Calculated properties

Ti3AlN2 (P63/mmc) was studied in PBEsol, where its DOS within ~0.4 eV of EF equals 0.454 states/eV per atom. Within PBEsol, the neutral rhodium vacancy (4-fold site) in hexagonal Rh6MgSi4 (No. 187) (33-atom cell) is found to have a DOS within ~0.4 eV of EF of 0.361 states/eV per atom.